AlHBr2 adsorbed on Al/Sc-terminated Al3Sc(111) was studied in detailed balance with unit sticking on RPBE//rev-vdW-DF2 (remark: the same calculation in rev-vdW-DF2 missed its lab check on binding energies; some starts fell apart, so it may be short-lived), where its log10(k_des/s⁻¹) at 200 °C equals 6.2, its log10(k_des/s⁻¹) at 300 °C equals 7.9 and its log10(k_des/s⁻¹) at 400 °C equals 9.1.
CH3Cl on Si/Ti-terminated Ti5Si3(0001) was studied in detailed balance with unit sticking on optB88-vdW//rev-vdW-DF2 (remark: the same calculation in rev-vdW-DF2 missed its lab check on binding energies; the program warned about an electronic state; some starts fell apart, so it may be short-lived), where its log10(k_des/s⁻¹) at 200 °C equals 7.5, its log10(k_des/s⁻¹) at 300 °C equals 8.7 and its log10(k_des/s⁻¹) at 400 °C equals 9.6.
Within detailed balance with unit sticking on r2SCAN+rVV10//rev-vdW-DF2, a CH3CCH surface species on tetragonal MoSi2(110) with Mo and Si in the outermost layer (remark: the same calculation in rev-vdW-DF2 missed its lab check on binding energies) is found to have a log10(k_des/s⁻¹) at 200 °C of -14.8, a log10(k_des/s⁻¹) at 300 °C of -9.1 and a log10(k_des/s⁻¹) at 400 °C of -5.1.
Within detailed balance with unit sticking on rev-vdW-DF2, CpH adsorbed on Ru(10-11) (remark: this method missed its lab check on binding energies; some starts fell apart, so it may be short-lived) is found to have a log10(k_des/s⁻¹) at 200 °C of -11.1, a log10(k_des/s⁻¹) at 300 °C of -6.0 and a log10(k_des/s⁻¹) at 400 °C of -2.4.
Mo(111) with adsorbed MoF6 was studied in detailed balance with unit sticking on r2SCAN+rVV10//rev-vdW-DF2 (remark: the same calculation in rev-vdW-DF2 missed its lab check on binding energies), where its log10(k_des/s⁻¹) at 200 °C equals -28.7, its log10(k_des/s⁻¹) at 300 °C equals -21.3 and its log10(k_des/s⁻¹) at 400 °C equals -16.1.
Within detailed balance with unit sticking on optB88-vdW//rev-vdW-DF2, CH3C(CH2)CH3 adsorbate on TaSi2(10-12), Si-terminated (remark: the same calculation in rev-vdW-DF2 missed its lab check on binding energies) is found to have a log10(k_des/s⁻¹) at 200 °C of 8.8, a log10(k_des/s⁻¹) at 300 °C of 10.4 and a log10(k_des/s⁻¹) at 400 °C of 11.5.
Within detailed balance with unit sticking on rev-vdW-DF2, Cu(111) with adsorbed AlI3 (remark: this method missed its lab check on binding energies) is found to have a log10(k_des/s⁻¹) at 200 °C of -7.8, a log10(k_des/s⁻¹) at 300 °C of -3.6 and a log10(k_des/s⁻¹) at 400 °C of -0.6.
Within detailed balance with unit sticking on r2SCAN+rVV10//rev-vdW-DF2, SiCl3N(CH3)2 adsorbed on Si-terminated IrSi(011) (axes b < a < c) (remark: the same calculation in rev-vdW-DF2 missed its lab check on binding energies) is found to have a log10(k_des/s⁻¹) at 200 °C of 5.6, a log10(k_des/s⁻¹) at 300 °C of 7.8 and a log10(k_des/s⁻¹) at 400 °C of 9.4.
Within detailed balance with unit sticking on RPBE//rev-vdW-DF2, Rh(211) with adsorbed NO (remark: the same calculation in rev-vdW-DF2 missed its lab check on binding energies) is found to have a log10(k_des/s⁻¹) at 200 °C of -8.3, a log10(k_des/s⁻¹) at 300 °C of -4.0 and a log10(k_des/s⁻¹) at 400 °C of -1.1.
Al(C2H5)2Cl adsorbed on Al-terminated γ-TiAl(110) was studied in detailed balance with unit sticking on optB88-vdW//rev-vdW-DF2 (remark: the same calculation in rev-vdW-DF2 missed its lab check on binding energies; some starts fell apart, so it may be short-lived), where its log10(k_des/s⁻¹) at 200 °C equals 3.1, its log10(k_des/s⁻¹) at 300 °C equals 5.7 and its log10(k_des/s⁻¹) at 400 °C equals 7.5.
Within detailed balance with unit sticking on r2SCAN+rVV10//rev-vdW-DF2, chd adsorbed on Si/Ti-terminated C54-TiSi2(131) (axes a < b < c) (chd: 1,3-cyclohexadiene) (remark: the same calculation in rev-vdW-DF2 missed its lab check on binding energies) is found to have a log10(k_des/s⁻¹) at 200 °C of -2.4, a log10(k_des/s⁻¹) at 300 °C of 1.1 and a log10(k_des/s⁻¹) at 400 °C of 3.6.
Within detailed balance with unit sticking on rev-vdW-DF2, Ir(211) with adsorbed SiH2F2 (remark: this method missed its lab check on binding energies; some starts fell apart, so it may be short-lived) is found to have a log10(k_des/s⁻¹) at 200 °C of 12.2, a log10(k_des/s⁻¹) at 300 °C of 12.6 and a log10(k_des/s⁻¹) at 400 °C of 12.8.
Within detailed balance with unit sticking on r2SCAN+rVV10//rev-vdW-DF2, Al(C2H5)2F adsorbed on Al-terminated Al3Ta(110) (remark: the same calculation in rev-vdW-DF2 missed its lab check on binding energies) is found to have a log10(k_des/s⁻¹) at 200 °C of -2.1, a log10(k_des/s⁻¹) at 300 °C of 1.5 and a log10(k_des/s⁻¹) at 400 °C of 4.0.
Within detailed balance with unit sticking on RPBE//rev-vdW-DF2, AlF2I adsorbed on Al/Rh-terminated RhAl(110) (remark: the same calculation in rev-vdW-DF2 missed its lab check on binding energies; a pose with a barely broken bond is lower; some starts fell apart, so it may be short-lived) is found to have a log10(k_des/s⁻¹) at 200 °C of 5.1, a log10(k_des/s⁻¹) at 300 °C of 7.3 and a log10(k_des/s⁻¹) at 400 °C of 8.8.
Within detailed balance with unit sticking on rev-vdW-DF2, the cyclic surface species cyclo[CH2CH2CH2CH2CH2CH2] on the mixed nitrogen/titanium-terminated TiN(100) face (remark: this method missed its lab check on binding energies) is found to have a log10(k_des/s⁻¹) at 200 °C of 10.6, a log10(k_des/s⁻¹) at 300 °C of 11.3 and a log10(k_des/s⁻¹) at 400 °C of 11.8.
Within detailed balance with unit sticking on r2SCAN+rVV10//rev-vdW-DF2, single-atom I adsorbate on the mixed Hf+N termination of HfN(100) (remark: the same calculation in rev-vdW-DF2 missed its lab check on binding energies; the program warned about an electronic state) is found to have a log10(k_des/s⁻¹) at 200 °C of -28.9, a log10(k_des/s⁻¹) at 300 °C of -21.4 and a log10(k_des/s⁻¹) at 400 °C of -16.2.
Within detailed balance with unit sticking on r2SCAN+rVV10//rev-vdW-DF2, W(110) with adsorbed BH2Br (remark: the same calculation in rev-vdW-DF2 missed its lab check on binding energies) is found to have a log10(k_des/s⁻¹) at 200 °C of -18.9, a log10(k_des/s⁻¹) at 300 °C of -12.6 and a log10(k_des/s⁻¹) at 400 °C of -8.2.
Within detailed balance with unit sticking on optB88-vdW//rev-vdW-DF2, Al(CH3CH(CH2)CH3)3/NiAl(110) (Al/Ni-terminated) (remark: the same calculation in rev-vdW-DF2 missed its lab check on binding energies; some starts fell apart, so it may be short-lived) is found to have a log10(k_des/s⁻¹) at 200 °C of 4.6, a log10(k_des/s⁻¹) at 300 °C of 7.0 and a log10(k_des/s⁻¹) at 400 °C of 8.7.
Within detailed balance with unit sticking on RPBE//rev-vdW-DF2, AlHCl2 adsorbate on Al3Ti(110), Al-terminated (remark: the same calculation in rev-vdW-DF2 missed its lab check on binding energies) is found to have a log10(k_des/s⁻¹) at 200 °C of 4.3, a log10(k_des/s⁻¹) at 300 °C of 6.5 and a log10(k_des/s⁻¹) at 400 °C of 8.0.
AlH2Cl on Al/Ir-terminated IrAl(110) was studied in detailed balance with unit sticking on RPBE//rev-vdW-DF2 (remark: the same calculation in rev-vdW-DF2 missed its lab check on binding energies; a bond is so stretched that an adsorbate may be little more than its pieces), where its log10(k_des/s⁻¹) at 200 °C equals -15.6, its log10(k_des/s⁻¹) at 300 °C equals -10.0 and its log10(k_des/s⁻¹) at 400 °C equals -6.1.
Within detailed balance with unit sticking on optB88-vdW//rev-vdW-DF2, atomic F adsorbed on Si-terminated NbSi2(10-12) (remark: the same calculation in rev-vdW-DF2 missed its lab check on binding energies) is found to have a log10(k_des/s⁻¹) at 200 °C of -39.4, a log10(k_des/s⁻¹) at 300 °C of -29.9 and a log10(k_des/s⁻¹) at 400 °C of -23.3.
SiH3N(C(CH3)(NCH3))(CH3) adsorbed on Sc/Si-terminated ScSi(010) (axes c < a < b) was studied in detailed balance with unit sticking on r2SCAN+rVV10//rev-vdW-DF2 (remark: the same calculation in rev-vdW-DF2 missed its lab check on binding energies), where its log10(k_des/s⁻¹) at 200 °C equals -6.4, its log10(k_des/s⁻¹) at 300 °C equals -1.7 and its log10(k_des/s⁻¹) at 400 °C equals 1.5.
CH3C(CH2)NH2 adsorbate on CoSi2(111), Si-terminated was studied in detailed balance with unit sticking on optB88-vdW//rev-vdW-DF2 (remark: the same calculation in rev-vdW-DF2 missed its lab check on binding energies), where its log10(k_des/s⁻¹) at 200 °C equals 5.5, its log10(k_des/s⁻¹) at 300 °C equals 7.5 and its log10(k_des/s⁻¹) at 400 °C equals 8.9.
F adatom on Si-terminated Mo3Si(110) was studied in detailed balance with unit sticking on RPBE//rev-vdW-DF2 (remark: the same calculation in rev-vdW-DF2 missed its lab check on binding energies), where its log10(k_des/s⁻¹) at 200 °C equals -35.0, its log10(k_des/s⁻¹) at 300 °C equals -26.4 and its log10(k_des/s⁻¹) at 400 °C equals -20.4.
CH3OH adsorbed on Co/Si-terminated CoSi(100) was studied in detailed balance with unit sticking on optB88-vdW//rev-vdW-DF2 (remark: the same calculation in rev-vdW-DF2 missed its lab check on binding energies), where its log10(k_des/s⁻¹) at 200 °C equals 7.9, its log10(k_des/s⁻¹) at 300 °C equals 9.3 and its log10(k_des/s⁻¹) at 400 °C equals 10.2.
Within detailed balance with unit sticking on optB88-vdW//rev-vdW-DF2, Al(N(CH3)2)3 adsorbed on Al-terminated θ-CuAl2(001) (remark: the same calculation in rev-vdW-DF2 missed its lab check on binding energies) is found to have a log10(k_des/s⁻¹) at 200 °C of -9.8, a log10(k_des/s⁻¹) at 300 °C of -4.7 and a log10(k_des/s⁻¹) at 400 °C of -1.2.
SiH3N(CH3)2 on Ni-terminated delta-Ni2Si(100) (axes b < a < c) was studied in detailed balance with unit sticking on r2SCAN+rVV10//rev-vdW-DF2 (remark: the same calculation in rev-vdW-DF2 missed its lab check on binding energies; some starts fell apart, so it may be short-lived), where its log10(k_des/s⁻¹) at 200 °C equals -7.9, its log10(k_des/s⁻¹) at 300 °C equals -3.2 and its log10(k_des/s⁻¹) at 400 °C equals 0.0.